First-principles data

Formula  Symmetry  Case  Theory  Remark  Result
pristine (-111) facet of m-HfO<sub>2</sub>  -  O atom (bonded to C, and to Hf of the surface) of intact adsorbed hexafluoroacetylacetone (enol), surface coverage 0.76 nm⁻²  r²SCAN on r²SCAN+rVV10 geometries  at best metastable, as a reacted form is lower  Bader charge of O (ground state) -1.26 e; Bader charge of O (with the core hole, counting its charge) -0.74 e; adsorbate's gain of Bader electrons with the core hole (which overstates the charge transfer) 0.21
corundum (Al<sub>2</sub>O<sub>3</sub>)  -  Au<sub>Al</sub>, defect charge of -2  r²SCAN  -  Bader charge of O (mean over 3 atoms 2.1 Å from the defect's centre) -1.54 e; Bader charge of O (mean over 3 atoms 2.7 Å from the defect's centre) -1.64 e; Bader charge of O (mean over 3 atoms 2.9 Å from the defect's centre) -1.68 e; Bader charge of Al (mean over 3 atoms 2.9 Å from the defect's centre) 2.51 e; Bader charge of Al (mean over 3 atoms 3.0 Å from the defect's centre) 2.51 e; Bader charge of Al (one atom 3.2 Å from the defect's centre) 2.52 e
dried a-SiO<sub>2</sub> slab with a free OH coverage of 1.4 nm⁻² and strained Si exposed at the surface  -  O atom (bonded to H and C; accepting an H bond from O, donating an H bond to O) of intact adsorbed tBuCOOH, surface coverage 0.69 nm⁻²  r²SCAN on r²SCAN+rVV10 geometries  one small patch, and a learned potential made the glass; the surface is metastable, as it has a lower form; at best metastable, as a reacted form is lower  Bader charge of O (ground state) -1.24 e; Bader charge of O (with the core hole, counting its charge) -0.72 e; adsorbate's gain of Bader electrons with the core hole (which overstates the charge transfer) 0.15
Ir  Fm-3m, #225  O off-centre on a vacant Ir site, 108-atom host supercell  r²SCAN  -  Bader charge of O -0.79 e; shortest O-Ir distance 2.00 Å; displacement of O off the lattice site 1.11 Å; coordination number of O 3; relaxation volume -0.1 Å³; lowest principal value of the elastic dipole tensor -4.1 eV
InGaZnO<sub>4</sub>  P2/m, #10  Pt<sub>Ga</sub>, Ga and Zn ordered in rows, charge -1, atom: O with 2 Zn at 1.89 Å and 1 Ga at 1.90 Å, 2.7 Å from the defect  r²SCAN  -  Bader charge of O (ground state) -1.27 e; change in the Bader charge of O (from the perfect crystal) 0.03 e
hydroxylated wurtzite ZnO(0001), with 5.6 bridging OH per nm²  -  O atom (in C2H5O3Zn; bonded to C and O) of the adsorbed product of the step O-ZnEt* + O3 → O-Zn(OOOEt)* (earlier: ZnEt2 binds at O-H and loses Et as C2H6), coverage 0.92 per nm²  r²SCAN on r²SCAN+rVV10 geometries  the slab has an unscreened polarization field; the product may have lower forms; less sure, as electrons probably drifted into a level that the hole pulls down  Bader charge of O (with the core hole, counting its charge) -0.39 e; adsorbate's gain of Bader electrons with the core hole (which overstates the charge transfer) 0.19
a-Ta<sub>2</sub>O<sub>5</sub> (4.7 OH/nm²)  -  surface O atom (bonded to H and Ta, and to Ti of the adsorbate; 1.0 Å below the adsorbate-free surface's top heavy atom) beside the adsorbed product of the step O-H* + Ti(NMe2)4 → O-Ti(NMe2)3* + HNMe2, surface coverage 0.79 nm⁻²  r²SCAN on r²SCAN+rVV10 geometries  one small patch, and a learned potential made the glass; the surface is metastable, as it has a lower form; the product may have lower forms  Bader charge of O (ground state) -1.32 e; Bader charge of O (with the core hole, counting its charge) -0.98 e
tetragonal SrTiO3  I4/mcm  vacancy of O next to a vacancy of Ti, charge -2, on the O site with 2 Ti at 1.96 Å and 4 Sr at 2.67 to 2.85 Å, atom: O with 1 Ti at 1.78 Å and 4 Sr at 2.57 to 2.74 Å, 2.1 Å from the defect  r²SCAN  -  Bader charge of O (ground state) -1.22 e; change in the Bader charge of O (from the perfect crystal) 0.09 e
a-HfO<sub>2</sub>/a-SiO<sub>2</sub> MIM structure (TiN(001) electrodes, added O dose of 1.7 × 10¹⁴ atoms/cm²)  -  O atom (bonded to 2 Hf at 2.03 to 2.13 Å and 1 Ti at 2.08 Å; 2.8 Å from the defect's centre; 2.1 Å into the amorphous HfO2 from the electrode's outer plane) at an O vacancy (2.1 Å into the amorphous HfO2 from the electrode's outer plane) in a stack  r²SCAN  one small model of the interface; includes a wider rearrangement of the stack; atoms move off their sites  Bader charge of O (ground state) -1.33 e; gain of electrons on the atom with a core hole (in the bands within about 1 eV of the Fermi level) -0.01
bixbyite In<sub>2</sub>O<sub>3</sub>  Ia-3, #206  nearest-neighbor Ge<sub>In</sub>–Si<sub>In</sub> pair, q = +2, 6-fold coordinated In site, host In–O bond lengths 2.13–2.23 Å  r²SCAN  -  Bader charge of O (one atom 2.8 Å from the defect's centre) -1.27 e; Bader charge of In (one atom 2.9 Å from the defect's centre) 1.94 e; Bader charge of O (one atom 3.3 Å from the defect's centre) -1.49 e; Bader charge of O (one atom 3.4 Å from the defect's centre) -1.27 e; Bader charge of O (one atom 3.5 Å from the defect's centre) -1.30 e; Bader charge of In (one atom 3.9 Å from the defect's centre) 1.94 e
rutile TiO<sub>2</sub>  P4<sub>2</sub>/mnm, #136  H<sub>i</sub>, defect charge of +1  r²SCAN  -  Bader charge of O (mean over 2 atoms 5.0 Å from the defect's centre) -1.17 e
Ru(0001) with one hcp-bound O atom per four top-layer Ru atoms (2×2 periodicity)  -  O atom (in ClMoO2; bonded to Mo, and to Ru of the surface) of the adsorbed product of the step MoO2Cl2 → MoO2Cl* + Cl*, surface coverage 0.99 nm⁻²  r²SCAN on r²SCAN+rVV10 geometries  the product may have lower forms  Bader charge of O (ground state) -0.90 e; Bader charge of O (with the core hole, counting its charge) -0.65 e; adsorbate's gain of Bader electrons with the core hole (which overstates the charge transfer) 0.84
monoclinic ZrO<sub>2</sub>  -  Sr<sub>Zr</sub>, charge -2, atom: O with 2 Zr at 1.95 to 2.06 Å and 1 Sr at 2.30 Å, 2.3 Å from the defect  r²SCAN  -  Bader charge of O (ground state) -1.28 e; change in the Bader charge of O (from the perfect crystal) 0.02 e
gaseous methyltrioxorhenium (ReO3Me)  -  O atom (bonded to Re; one of 3 alike), isolated molecule  r²SCAN on r²SCAN+rVV10 geometries  -  Bader charge of O (ground state) -0.73 e; Bader charge of O (with the core hole, counting its charge) -0.42 e
metal–insulator–metal stack of o-Hf<sub>0.5</sub>Zr<sub>0.5</sub>O<sub>2</sub> and two W(001) contacts, enriched in oxygen by 6.0 atoms per nm²  -  O atom (bonded to 2 Hf at 2.13 to 2.18 Å and 2 Zr at 2.25 to 2.30 Å; 4.1 Å into the orthorhombic Hf0.5Zr0.5O2 from the electrode's outer plane that the polarization points towards) in a stack  r²SCAN  one small model of the interface; the stack has a lower, rebuilt form  Bader charge of O (ground state) -1.36 e; gain of electrons on the atom with a core hole (in the bands within about 1 eV of the Fermi level) 0.00
dimerized Si(100) (2×1) with a monolayer of Cl, one on each dimer atom  -  O atom (bonded to 2 Si of the surface) of reacted N2O (split into N2 (with no bond to the surface) and O (on Si)), surface coverage 0.85 nm⁻²  r²SCAN on r²SCAN+rVV10 geometries  other products may be lower  Bader charge of O (ground state) -1.62 e; Bader charge of O (with the core hole, counting its charge) -0.95 e; adsorbate's gain of Bader electrons with the core hole (which overstates the charge transfer) 0.32
gaseous pentaethoxotantalum (Ta(OEt)5)  -  O atom (bonded to C and Ta; one of 5 alike), single molecule in vacuum  r²SCAN on r²SCAN+rVV10 geometries  -  Bader charge of O (ground state) -1.17 e; Bader charge of O (with the core hole, counting its charge) -0.69 e; range of the initial-state O 1s shifts over the like atoms (highest less lowest) 0.24 eV
HfZrO4  Pc  Ga on Hf's site, polar orthorhombic phase, Hf and Zr in alternate (001) planes, charge -1, atom: O with 1 Hf at 2.03 Å and 2 Zr at 2.03 to 2.14 Å, 2.7 Å from the defect  r²SCAN  -  Bader charge of O (ground state) -1.29 e; change in the Bader charge of O (from the perfect crystal) 0.06 e
bare Cu(111)  -  O atom (bonded to S, and to Cu of the surface) of intact adsorbed MeSO3H, coverage 1.14 per nm²  r²SCAN on r²SCAN+rVV10 geometries  -  Bader charge of O (ground state) -1.35 e; Bader charge of O (with the core hole, counting its charge) -0.78 e; adsorbate's gain of Bader electrons with the core hole (which overstates the charge transfer) 0.30